First-principles data

We ran DFT-r2SCAN on the (11-2) surface of Sm2MoMn3Ge4 (space group Pm) and found that its surface energy is 0.99 J/m².
We ran DFT-r2SCAN on Zr5BN4 (space group I4/m) and found that its density is 6.93 g/cm³, its energy above competing phases is 20 meV/atom, its cohesive energy is 7.10 eV/atom and its states at Fermi level is 0.26 per eV per atom.
When MgTeO3 (space group R-3) is calculated with DFT-r2SCAN, the density is 4.29 g/cm³, the energy above competing phases is 14 meV/atom and the cohesive energy is 4.40 eV/atom.
When Ni5PtO8 (space group Immm) is calculated with DFT-HSE06, the mean altermagnetic splitting in HSE06 is 0.050 eV.